DFT results

formula; symmetry; system; functional; remark; result
Ir5P2Y2; P4/mmm; neutral vacancy on the iridium sublattice (VIr) (12-fold site), 36-atom simulation cell, with respect to the elemental phases; DFT-LDA; doubtful: it includes the strain energy of another functional's geometry; formation energy 2.14 eV
HfPtTe6Zr; P3m1; neutral vacancy on the tellurium sublattice (VTe) (site 2 of 6), 36-atom simulation cell, with respect to the elemental phases; PET-OMat-S (machine-learned potential); doubtful: it includes the strain energy of another functional's geometry; formation energy 2.82 eV
Pd4Zn2SnGe; P4/mmm; neutral Pd vacancy, 32-atom cell; r2SCAN+D3(BJ); -; density of states within about 0.4 eV of the Fermi level 0.366 states/eV per atom
(001) Hf5N4 surface; I4/m; 9.1 Å thick film; HSEsol; -; work function 2.83 eV
Cr3N8Ti5; P4mm; substitutional carbon on the nitrogen site (CN) (site 7 of 8), 12.5% C doping; GGA-PBEsol; -; "lattice constant a 2.941 Å; lattice constant c 16.57 Å; mean distance from the doped site to its 6 nearest neighbours 2.056 Å; change in volume per atom -0.429 %"
(110) Co4Fe5 surface; I4/mmm; 11.9 Å thick film; GGA-PBEsol; -; work function 4.97 eV
AsRhTe; P21/c; -; MACE-MPA-0 (machine-learned potential); -; formation energy -0.51 eV per atom
YNi4Ga2Al; R-3m; (10-10) surface, 5.8 Å film; GGA-PBEsol; -; "mean distance to the nearest neighbour 2.429 Å; distance between the film's outermost nuclei 5.306 Å; shortest distance between two atoms 2.208 Å"
As2Ba4ClI; P2/m; -; DD-r2SCANH; -; "theoretical widest gap near the Fermi level 2.283 eV; theoretical gap between filled and empty levels 2.283 eV"
Ba2SO; Pnnm; -; MS-B86bl; doubtful: it includes the strain energy of another functional's geometry; energy of mixing from BaO and BaS in the P63/mmc structure 92.20 meV/atom
MgSc4Y; P4/mmm; substitutional hafnium on the yttrium site (HfY), on 1 of 4 sublattice sites; SG4; -; density of states within about 0.4 eV of the Fermi level 1.587 states/eV per atom
Hf4NiPd7Sn4; P-43m; -; r2SCAN meta-GGA; doubtful: the cell and its end members may not have kept one structure; energy of mixing from HfPd2Sn and HfNi2Sn in the Fm-3m structure 9.892 meV/atom
Ca5Ir3O12; P-62m; substitutional zirconium on the calcium site (ZrCa) (7-fold site), on 1 of 10 sublattice sites; rev-vdW-DF2; doubtful: the average over energy may be far from the value at the Fermi level itself, and can even change the other way; density of states within about 0.4 eV of the Fermi level 0.480 states/eV per atom
(100) HgS3Zn2 surface; Imm2; 7.8 Å thick film; HSE06 hybrid DFT; -; theoretical smallest direct gap 2.718 eV
BaSrGa2F10; C2; -; GGA-PBEsol; -; electron effective mass 0.60 electron masses
Au2F8Zn; P21/c; substitutional cadmium on the zinc site (CdZn), on 1 of 4 sublattice sites; DD-RSH-CAM; -; "theoretical widest gap near the Fermi level 7.756 eV; theoretical gap between filled and empty levels 7.756 eV"